First-principles data

[PBEsol] NbAl₄ [No. 87] (remark: doubtful: the cell is unstable against strain in DFT): elastic constant C11 = 118.6 GPa, elastic constant C12 = 139.2 GPa, elastic constant C13 = 80.59 GPa, elastic constant C33 = 180.1 GPa, elastic constant C44 = 60.76 GPa
[PBEsol] Ga₂Sc₄N₃P₃ [No. 156]: formation energy = -0.90 eV/atom
[LDA] LaSH [P-6m2] (remark: without LO-TO splitting): highest zone-center phonon frequency = 1157 cm-1
[TASK] TaRh₂ [No. 63]: calculated band gap = 0.00 eV
[PBEsol] Ga₂SiO₅ [No. 62], at 9 GPa: volume = 10.7 Å³/atom
[r²SCAN+SOC] Li₂BaCrO₄ [No. 121], spins up-down-up-down: largest spin moment on one atom = 1.810 μB, largest orbital moment on one atom, in size = 0.028 μB, energy relative to the parallel start = -0.769 meV per Cr atom
[r2SCAN] Li₂TlNbO₄ [No. 121] (remark: doubtful): hole mass (harmonic mean over directions) = 3.016 m_e
[HSE06] Zr3Ir2PdAl3 [P-62m], on the lattice of Zr3Co2PdAl3: calculated band gap = 0.00 eV
[r2SCAN] CoPt₅Si₃ [No. 119] (remark: without LO-TO splitting): highest zone-center phonon frequency = 423 cm-1
[r2SCAN] tetragonal rutile vanadium dioxide, -2.25% uniaxial strain along [110]: mean transverse strain = 0.360 %
[r2SCAN] C₄H₁₄I₂CoN₂O₆ [No. 14] (remark: without LO-TO splitting): highest zone-center phonon frequency = 3623 cm-1
[r2SCAN] Mg₂Pt₂ZnIn [No. 115], at 2 GPa: lattice constant a = 4.339 Å, lattice constant c = 6.174 Å, density = 8.844 g/cm³, mean distance to the nearest neighbour = 2.650 Å, shortest distance from Zn to its first shell of neighbours = 2.624 Å, longest distance from Zn to its first shell of neighbours = 2.624 Å
[rev-vdW-DF2] C₆H₁₃ClN₂ [No. 36], at 3 GPa: mean electron effective mass = 1.01 m_e
[r2SCAN] In4B3P7 [Imm2]: calculated band gap = 0.63 eV
[rVV10] C₂H₆Mg [No. 14]: formation energy = -0.16 eV/atom
[BEEF-vdW] Cd₂LaNi [No. 63]: calculated band gap = 0.00 eV
[PBEsol] MnRhAu [No. 129]: density = 13.39 g/cm³, mean distance to the nearest neighbour = 2.637 Å, lattice constant a = 2.814 Å, lattice constant c = 11.11 Å, mean distance from the Mn site to its 12 nearest neighbours = 2.715 Å
[r2SCAN] Mo4Ru5Ag [C2/m]: mean distance from the Mo site to its first shell of neighbours = 2.827 Å
[SevenNet-0 (machine-learned potential)] TiMnFe₄ [No. 216]: formation energy = -0.17 eV/atom
[PET-OMat-S (machine-learned potential)] InAl₂GaP₃Sb [No. 46]: volume = 24.3 Å³/atom
[r2SCAN] Ca₄Ni₄Si₃Ge [No. 146], on the lattice of Ca4Pt4Si3Ge: density of states within about 0.4 eV of the Fermi level = 0.389 states/eV per atom
[PBEsol] Ti₂W₂CoPt₃Si₈ [No. 12], at 4 GPa: longest distance from Pt to its first shell of neighbours = 2.518 Å, change in volume = -2.107 %
[GFN1-xTB (tight binding)] wurtzite germanium carbide, -2.25% biaxial strain in the (0001) plane, other dimensions held: energy relative to the unstrained cell = 17.11 meV/atom, mean in-plane stress, positive in tension = -10.28 GPa
[v2-sregTM] Cs₂RhCl₂Br₄ [No. 139]: net magnetic moment = 0.11 μB/atom
[PBEsol+DMFT] Ta2W3Mo2 [R-3m]: largest lasting moment of a d shell in the paramagnet = 0.000 μB, largest instantaneous moment of a d shell = 1.711 μB, mass enhancement of the quasiparticles = 1.022
[PBEsol] ordered AlP₀.₅As₀.₅ [No. 1]: hole mass (harmonic mean over directions) = 0.285 m_e, energy relative to the I-42d order = 2.583 meV/atom
[PBEsol] V₂FeCo₃ [No. 5], +1.5% biaxial strain in the (001) plane: lattice constant a = 4.352 Å, lattice constant b = 7.708 Å, lattice constant c = 4.233 Å, density = 8.274 g/cm³, mean distance to the nearest neighbour = 2.443 Å, shortest distance from Co to its first shell of neighbours = 2.418 Å
[r2SCAN] VPt3 [Pm-3m], at 6 GPa: density of states within about 0.2 eV of the Fermi level = 0.909 states/eV per atom, mean Fermi velocity = 2.985 10⁵ m/s, spin polarisation near the Fermi level = 61.52 %, largest spin moment on one atom = 1.593 μB; vs measured: VPt3 (phase not stated) at ambient pressure: ordered moment = 1 μB (for V, 1.7 K, atomically ordered)
[HSE06+BSE] CH₃GeNO [No. 62], at 4 GPa: binding energy of the lowest direct exciton = 1.788 eV, energy of the lowest bright exciton = 5.197 eV, refractive index at 589 nm with excitons = 1.856
[PBEsol] NaHg₂GaSe₃S [No. 8]: volume = 26.7 Å³/atom
[EAM (force field)] CuAl₈ [No. 139], +2% biaxial strain in the (001) plane, other dimensions held: energy relative to the unstrained cell = 6.486 meV/atom, mean in-plane stress, positive in tension = 3.042 GPa
[PBEsol] Sc₃Y₂Ga₂N₇ [No. 160], -2.4% biaxial strain in the (0001) plane: volume = 11.1 Å³/atom